Simulation summary

When RbGaO2 [I-42d] is calculated with r²SCAN, the formation energy per atom is -2.03 eV atom⁻¹.
When Mg₂Sc₆C [No. 225] is calculated with r²SCAN+rVV10, the formation energy per atom is -0.26 eV atom⁻¹.
We ran optB86b-vdW on HfAuIn [No. 129] (remark: doubtful: it includes the strain energy of another functional's geometry) and found that its formation energy per atom is -0.34 eV atom⁻¹.
We ran SevenNet-l3i5 (machine-learned potential) on Ta₃W₂Co [No. 123] and found that its formation energy per atom is -0.15 eV atom⁻¹.